{"formula": "HZO", "sg": "Pc", "case": "complex formed by an yttrium substitutional on zirconium and a nitrogen substitutional on oxygen, polar orthorhombic phase, Hf and Zr in alternate (001) planes, charge 0, at a 3-fold site of O, C1 symmetry, local vibrational mode: the only one", "xc": "r²SCAN", "remark": "may lie within the host's longitudinal optical band", "share of the mode's kinetic energy (on the defect's N)": 0.58, "share of the mode's kinetic energy (on an O 1.55 Å from the defect's N)": 0.26}
{"formula": "zinc-blende InP", "sg": "F-43m", "case": "Si on In's site next to a vacancy of P, charge +1, Cs symmetry, local vibrational mode: the 5th highest of 5, in a phonon gap", "xc": "r²SCAN", "share of the mode's kinetic energy (on a P 2.29 Å from the defect's Si, the 3rd highest in share of 3 such)": 0.02, "angle of the motion from a ⟨111⟩ direction (for the defect's Si) [degrees]": 1}
{"formula": "zinc blende SiGe", "case": "complex formed by oxygen at an interstitial site and an antimony substitutional on silicon, an ordered alloy, charge -1, Cs symmetry, local vibrational mode: the 3rd highest of 8, mostly of atoms other than the defect's O", "xc": "r²SCAN", "share of the mode's kinetic energy (on a Si 1.75 Å from the defect's O, the higher in share of 2 such)": 0.39, "share of the mode's kinetic energy (on a Si 1.75 Å from the defect's O, the lower in share of 2 such)": 0.38, "share of the mode's kinetic energy (on a nearby Ge)": 0.09}
{"formula": "hafnium silicate", "sg": "I41/amd", "case": "complex formed by a titanium substitutional on hafnium and an aluminum substitutional on silicon, charge -1, Cs symmetry, local vibrational mode: the highest of 2, in a phonon gap", "xc": "r²SCAN", "share of the mode's kinetic energy (on an O 1.73 Å from the defect's Al, the higher in share of 2 such)": 0.32, "share of the mode's kinetic energy (on an O 1.73 Å from the defect's Al, the lower in share of 2 such)": 0.31, "share of the mode's kinetic energy (on the defect's Al)": 0.20}
{"formula": "m-zirconium dioxide", "case": "complex formed by a titanium substitutional on zirconium and a carbon substitutional on oxygen, charge +4, at a 3-fold site of O, C1 symmetry, local vibrational mode: the highest of 2, mainly a stretch of O-C", "xc": "r²SCAN", "remark": "the structure may be metastable in r2SCAN", "share of the mode's kinetic energy (on the defect's C)": 0.61, "share of the mode's kinetic energy (on an O 1.26 Å from the defect's C)": 0.38}
{"formula": "diamond-cubic germanium", "sg": "Fd-3m", "case": "complex formed by a substitutional tin atom and a substitutional carbon atom, at the measured lattice, charge 0, C3v symmetry, local vibrational mode: the 2nd highest of 2", "xc": "r²SCAN", "share of the mode's kinetic energy (on the defect's C)": 0.95, "share of the mode's kinetic energy (on a Sn 2.28 Å from the defect's C)": 0.02, "angle of the motion from a ⟨111⟩ direction (for the defect's C) [degrees]": 2}
{"formula": "α-gallium nitride", "case": "complex formed by fluorine at an interstitial site and a sulfur substitutional on nitrogen, charge 0, Cs symmetry, local vibrational mode: the 5th highest of 7, in a phonon gap", "xc": "r²SCAN", "share of the mode's kinetic energy (on an N 2.43 Å from the defect's F)": 0.02, "angle of the motion from the c axis (for the defect's F) [degrees]": 61}
{"formula": "wurtzite zinc oxide", "sg": "P63mc", "case": "complex formed by a missing zinc atom and an aluminum substitutional on zinc, charge -1, C1 symmetry, local vibrational mode: the 4th highest of 7 found about its light atoms, mostly of atoms other than the defect's Al", "xc": "r²SCAN", "remark": "the defect has a further local mode, which wasn't calculated", "share of the mode's kinetic energy (on an O 1.80 Å from the defect's Al, the higher in share of 2 such)": 0.34, "share of the mode's kinetic energy (on an O 1.80 Å from the defect's Al, the lower in share of 2 such)": 0.29, "share of the mode's kinetic energy (on an O 1.79 Å from the defect's Al)": 0.19, "share of the mode's kinetic energy (on the defect's Al)": 0.07, "share of the mode's kinetic energy (on an O 1.73 Å from the defect's Al)": 0.06}
{"formula": "zinc blende gallium arsenide", "case": "complex formed by a tin substitutional on gallium and a nitrogen substitutional on arsenic, charge 0, C3v symmetry, local vibrational mode: the highest of 2, 2-fold degenerate", "xc": "r²SCAN", "share of the mode's kinetic energy (on the defect's N)": 0.92, "share of the mode's kinetic energy (on a Ga 2.03 Å from the defect's N, the highest in share of 3 such)": 0.02, "share of the mode's kinetic energy (on a Ga 2.03 Å from the defect's N, the 2nd highest in share of 3 such)": 0.02, "share of the mode's kinetic energy (on a Ga 2.03 Å from the defect's N, the 3rd highest in share of 3 such)": 0.02}
{"formula": "beta-silicon nitride", "case": "complex formed by a silicon-on-nitrogen antisite defect and a germanium substitutional on silicon, charge +2, Cs symmetry, local vibrational mode: the 3rd highest of 3, mostly of atoms other than the defect's Si, in a phonon gap", "xc": "r²SCAN", "remark": "may lie within the host's longitudinal optical band", "share of the mode's kinetic energy (on an N 1.86 Å from the defect's Si)": 0.59, "share of the mode's kinetic energy (on a Si 2.46 Å from the defect's Si)": 0.04, "share of the mode's kinetic energy (on an N 1.67 Å from the defect's Si)": 0.04, "share of the mode's kinetic energy (on an N 1.72 Å from the defect's Si, the higher in share of 2 such)": 0.03, "share of the mode's kinetic energy (on an N 1.72 Å from the defect's Si, the lower in share of 2 such)": 0.02, "share of the mode's kinetic energy (on the defect's Si)": 0.02}
{"formula": "cubic scandia", "case": "complex formed by hydrogen at an interstitial site and a magnesium substitutional on scandium, charge 0, C1 symmetry, local vibrational mode: the 2nd highest of 3, a bend or wag of H across its bond to O", "xc": "r²SCAN", "share of the mode's kinetic energy (on the defect's H)": 0.96, "angle of the motion from a ⟨100⟩ direction (for the defect's H) [degrees]": 18}
{"formula": "zinc blende ZnS", "sg": "F-43m", "case": "complex formed by hydrogen at an interstitial site and hydrogen at an interstitial site, charge 0, D2d symmetry, local vibrational mode: the 3rd highest of 4, mainly a rattling of the whole H2 molecule", "xc": "r²SCAN", "share of the mode's kinetic energy (on one of the defect's two H)": 0.48, "share of the mode's kinetic energy (on the other of the defect's two H)": 0.48, "angle of the motion from a ⟨100⟩ direction (for the other of the defect's two H) [degrees]": 1}
{"formula": "hafnia", "sg": "Pca21", "case": "complex formed by a carbon substitutional on oxygen and a carbon substitutional on oxygen, charge -1, at a 4-fold site of O, C1 symmetry, local vibrational mode: the 2nd highest of 2, an asymmetric Hf-C-Hf stretch", "xc": "r²SCAN", "remark": "may lie within the host's longitudinal optical band", "share of the mode's kinetic energy (on one of the defect's two C)": 0.73, "share of the mode's kinetic energy (on a nearby O)": 0.08, "share of the mode's kinetic energy (on the other of the defect's two C)": 0.03}
{"formula": "wurtzite aluminum nitride", "case": "complex formed by hydrogen at an interstitial site and a titanium substitutional on aluminum, charge -1, Cs symmetry, local vibrational mode: the 2nd highest of 3", "xc": "r²SCAN", "share of the mode's kinetic energy (on the defect's H)": 0.97, "angle of the motion from the c axis (for the defect's H) [degrees]": 90}
{"formula": "rhombohedral LAO", "sg": "R-3c", "case": "complex formed by a silicon substitutional on aluminum and a nitrogen substitutional on oxygen, charge +4, C1 symmetry, local vibrational mode: the highest of 5 found about its light atoms", "xc": "r²SCAN", "share of the mode's kinetic energy (on the defect's Si)": 0.36, "share of the mode's kinetic energy (on an O 1.60 Å from the defect's Si, the higher in share of 2 such)": 0.34, "share of the mode's kinetic energy (on an O 1.60 Å from the defect's Si, the lower in share of 2 such)": 0.13, "share of the mode's kinetic energy (on the defect's N)": 0.12, "angle of the motion from the c axis (for the defect's Si) [degrees]": 52}
{"formula": "cubic yttria", "case": "nitrogen substitutional on oxygen, charge +4, C1 symmetry, local vibrational mode: the highest of 3", "xc": "r²SCAN", "share of the mode's kinetic energy (on the defect's N)": 0.59, "share of the mode's kinetic energy (on an O 1.36 Å from the defect's N)": 0.23, "share of the mode's kinetic energy (on an O 1.37 Å from the defect's N)": 0.17, "angle of the motion from a ⟨111⟩ direction (for the defect's N) [degrees]": 18}